Calculated properties

Formula  Space group  Case  experiment  Method  Remark  Result
Li6CaCl8  Fm-3m  -  -  SevenNet-0 (machine-learned potential)  without LO-TO splitting  highest zone-center phonon frequency 339 cm⁻¹
ordered Na0.75Li0.25I  No. 166  -  -  DFT (PBE)  -  lowest optical phonon at the zone centre (negative if imaginary) 31.32 cm⁻¹
Zr2NbN3  No. 71  -  -  DFT (PBEsol)  -  density of states within about 0.4 eV of the Fermi level 0.375 states/eV per atom
K4ZnP2  No. 166  -0.5% (0001) biaxial strain  -  HSE06@PBE  -  calculated band gap 1.7 eV
CuAlSn2O6  No. 25  -  -  DFT (PBEsol)  -  net magnetic moment 0.0 μB per atom
ordered Si0.5Ge0.5  No. 11  -1.2% (001) biaxial strain  -  GFN1-xTB (tight binding)  doubtful: the gap is so narrow that the bands may be inverted  hole mass (harmonic mean over directions) 0.192 m_e
ordered AgGa0.5Al0.5S2  No. 42  -  -  r2SCAN+rVV10  -  volume 21 Å³ per atom
HfSSe  -  2D form  -  DFT (PBEsol)  -  electron affinity 5.1 eV
SnTiO2Se  No. 25  lattice parameters set to SnTiO2S values  -  HSE06 hybrid DFT  -  calculated band gap 0.0 eV
Li3Mg3Ag2  No. 38  -1% (001) biaxial strain  -  DFT (PBEsol)  -  lattice constant a 4.763 Å; lattice constant b 5.830 Å; lattice constant c 10.27 Å; density 3.604 g/cm³; mean distance to the nearest neighbour 2.848 Å; shortest distance from Mg to its first shell of neighbours 2.817 Å
ordered GaTe0.5Se0.5  -  2D form, +3% uniaxial strain along the shortest lattice vector  -  DFT (PBE)  -  calculated smallest direct gap 1.118 eV
Hf2SC  P63/mmc  on the lattice of Nb2SC  -  DFT (PBEsol)  -  calculated band gap 0.0 eV
BiSbSeTe2  -  2D form  -  r2SCAN meta-GGA  -  ionization potential 5.3 eV
CuZr  No. 221  -1.6% [110] uniaxial strain  -  MACE-MPA-0 (machine-learned potential)  -  volume 17 Å³ per atom
ordered Ga0.625Al0.375S  No. 156  -  -  DFT-LDA  -  calculated smallest direct gap 1.782 eV
Cu4OS  No. 215  +2% [111] uniaxial strain  -  GW (G0W0 from LDA)  -  calculated smallest direct gap 1.722 eV
Ru4Ge3C  No. 146  +0.5% [0001] uniaxial strain  -  DFT (PBE)  -  volume 14 Å³ per atom
ordered Ge0.2Si0.8C  No. 82  -3% [110] uniaxial strain, lateral dimensions fixed  -  DFT (PBEsol)  doubtful  energy relative to the unstrained cell 14.89 meV/atom
Rb3Cl2Br  No. 187  +2.4% [0001] uniaxial strain  -  DFT (PBE)  -  mean transverse strain -0.605 %
Cu2GeHfO4  No. 164  -  -  MACE-MPA-0 (machine-learned potential)  without LO-TO splitting  highest zone-center phonon frequency 604 cm⁻¹
L21 MnCo2Ge  -  -  -  PET-OMat-S (machine-learned potential)  -  volume 12 Å³ per atom
TaZn2  No. 65  -  -  PW91  -  density of states within about 0.2 eV of the Fermi level 0.289 states/eV per atom
ScTaP2  P3m1  -  -  PET-MAD-S 1.6 (machine-learned potential)  -  formation energy -1.2 eV per atom
VCoSi  No. 62  +3% (001) biaxial strain  -  DFT (PBEsol)  doubtful: the average over energy may be far from the value at the Fermi level itself, and can even change the other way  density of states within about 0.4 eV of the Fermi level 0.796 states/eV per atom
ZrGeSi2O8  C2/m  at 2 GPa  -  AM05  -  hole mass (harmonic mean over directions) 1.490 m_e
ordered Nb0.75Ta0.25C  No. 166  -  -  PET-OMat-S (machine-learned potential)  without LO-TO splitting  highest zone-center phonon frequency 638 cm⁻¹
Ti2SSe2Te  -  sheet  -  HSEsol  doubtful: this k-mesh is coarse for a metal  work function 5.1 eV
zinc-blende InP  F-43m  +1% biaxial strain in the (001) plane  unstrained InP (F-43m): density = 4.8 g/cm³ (given as specific gravity)  DFT (PBEsol)  -  density 4.748 g/cm³; mean distance to the nearest neighbour 2.549 Å; shortest distance from P to its first shell of neighbours 2.549 Å; longest distance from P to its first shell of neighbours 2.549 Å; strain normal to the (001) plane -1.128 %
W3MoO12  P4mm  +2% biaxial strain in the (001) plane, other dimensions held  -  DFT (PBEsol)  -  mean in-plane stress, positive in tension 10.03 GPa
ordered GaP0.2As0.8  No. 160  +0.5% (0001) biaxial strain  -  r2SCAN meta-GGA  -  hole mass (harmonic mean over directions) 0.140 m_e
rhodochrosite (MnCO3)  -  -  formation enthalpy = -894.1 kJ/mol (rhodochrosite, 298.15 K)  PBE+U  -  formation energy -2.0 eV per atom
wurtzite AlP  -  -  -  DFT (PBE)  -  elastic constant C13 41.12 GPa; elastic constant C33 168.0 GPa; elastic constant C44 37.42 GPa